Q: What does DFT (PBE) give for the HfSiO4(010) surface in #65 (16.3 Å thin film) (remark: doubtful: it includes the strain energy of another functional's geometry)?
A: The surface energy is 1.20 J/m2.

Q: What does DFT (PBEsol) give for the ZrHfO4(010) surface in #7 (10.1 Å thin film) (remark: doubtful: it includes the strain energy of another functional's geometry)?
A: The surface energy is 1.91 J/m2.